HfIr2Zn (Fm-3m)
functional: DFT (PBEsol)
resistivity at 300 K: 9.0 μΩ cm

SrAgGe3 (I4mm)
functional: r2SCAN meta-GGA
resistivity at 300 K: 30.4 μΩ cm

V3MoSi2 (Fmm2), on the lattice of Ta3MoSi2
functional: DFT (PBEsol)
remark: doubtful
resistivity at 300 K: 129.4 μΩ cm

LaMg6Al2 (P4/mmm)
functional: DFT (PBEsol)
resistivity at 300 K: 13.9 μΩ cm